Simulation summary

compound	space group	case	theory	calculated VBM–CBM gap [eV]
strontium oxide SrO2	Cmcm	-	HSE06	4.44
TiAuIn2	P4/mmm	-1.2% uniaxial strain along [001]	HSE06	0.00
sodium silver bromide NaAg4Br5	I4/mmm	-0.8% biaxial strain in the (001) plane	HSE06	2.18
Mo-Ti compound MoTi8	I4/mmm	-	r2SCAN	0.00
Fr2SeS2	Cmc21	-	DD-r²SCANH	3.05
Na3TeF	Pm-3m	-	LDA	2.30
barium gold silicide BaAu2Si2	I4/mmm	-	r²SCAN+SOC	0.00
Zn8SeTe7	P3m1	-	HSE06	1.63
AgTlSe2O8	C2/m	-	HSE06	1.57
scandium indium aluminum nitride Sc2InAlN4	Pm	+0.5% biaxial strain in the (010) plane	evGW@r²SCAN	3.09
Al5N2As3	Imm2	-	HSE06	0.00
Zr-Nb compound ZrNb	P4/nmm	-	PBEsol+DMFT	0.00
SrGeP2O8	C2/m	+1% uniaxial strain along [010], other dimensions held	RS-DDH	8.11
cadmium lead sulfide CdPb2S3	Immm	on the lattice of MgPb2S3	HSE06	1.00
hafnium niobium tantalum carbide HfNbTa2C4	P2/m	-	HSE06	0.00
Mn-Ru-Co-Al compound MnRuCoAl	F-43m	-	r2SCAN	0.00